Calculated properties

At the TM level, Sb substituting for Mg (site 3 of 3) in Mg4STe3 (space group Pmn21) (1 in 16) (remark: doubtful) shows a calculated widest gap in the density of states around E_F of 0.995 eV.

At the PBEsol level, LaAu2ZnGa2 (space group P-3m1) shows a V/N of 19.4 Å^3/atom.

At the PBEsol level, the (001) surface of KHgS (space group C2/m) (21.3 Å film) shows an ionisation energy of 3.04 eV.

At the HSE06 level, tetragonal La2 Sc1 Zn1(110) surface (space group P4mm, no. 99) (5.0 Å film) shows an average DOS within approximately ±0.2 eV of the Fermi level of 0.831 states/eV per atom.